DFT results

Task: estimate the SevenNet-l3i5 (machine-learned potential) result for Al<sub>2</sub>BN<sub>3</sub> (space group P6<sub>3</sub>mc, hexagonal).
Answer: volume 9.1 Å³ per atom

Task: estimate the GGA-PBE result for BAlSb<sub>2</sub> (space group P-4m2, tetragonal) (uniaxially strained by +2.4% along [110]) (remark: without LO-TO splitting).
Answer: highest phonon wavenumber at q = 0 (without LO–TO splitting) 501 cm-1

Task: estimate the GGA-PBEsol result for MgAgAs-type ErNiSb (-1.5% biaxial strain parallel to (001)).
Answer: magnetic moment per atom 0.95 μB per atom

Q: What does HSE06@PBE give for NaCl-type silver iodide?
A: The calculated energy band gap is 1.36 eV.
Experimentally, AgI (cubic) has a band gap of 2.8 eV.

Q: What does GGA-PBEsol give for ordered CdS<sub>0.6</sub>Se<sub>0.4</sub> (space group R3m, rhombohedral)?
A: The volume is 26.0 Å³ per atom.

Task: estimate the GGA-PBE result for ordered Sn<sub>0.25</sub>Ge<sub>0.25</sub>Si<sub>0.5</sub>O<sub>2</sub> (space group Cmm2, orthorhombic) (uniaxially strained by -1% along [100]).
Answer: maximum distance from Si to its first-shell neighbors 1.915 Å and ⟨ε<sub>⊥</sub>⟩ 0.123 %

Q: What does GGA-PBEsol give for SrTi2GeO6 (space group P4/mmm) (at 6 GPa)?
A: The a is 3.829 Å, the cell length c is 7.648 Å, the crystallographic density D<sub>x</sub> is 5.213 g cm⁻³, the nearest-neighbor distance averaged over all atoms is 2.066 Å, the minimum first-shell distance around Ti is 1.887 Å and the maximum distance from Ti to its first-shell neighbors is 1.937 Å.

Q: What does r²SCAN give for ordered Ti<sub>0.25</sub>Zr<sub>0.75</sub>O<sub>2</sub> (space group I4/mmm, tetragonal) (under 4 GPa pressure)?
A: The volume is 10.4 Å³ per atom.

Q: What does LDA+U give for Mn2HfSnO6 (space group R3)?
A: The largest single-site spin moment (m<sub>max</sub>) is 4.534 μB.

Task: estimate the GGA-PBEsol result for barium hexaboride (BaB<sub>6</sub>) (space group Pm-3m, cubic) (under biaxial strain of +3% in the (111) plane, other dimensions fixed) (remark: doubtful; without LO-TO splitting).
Answer: highest phonon wavenumber at q = 0 (without LO–TO splitting) 1033 cm-1

Q: What does GGA-PBEsol give for Pt4S5Se3 (space group Cm)?
A: The volume is 21.6 Å³ per atom.

Q: What does r²SCAN give for cadmium telluride (CdTe) (using the HgTe cell parameters)?
A: The directionally averaged hole effective mass (harmonic mean) is 0.204 m_e.
Experiment gives unstrained CdTe (F-43m) a hole mass of 0.63 m_e.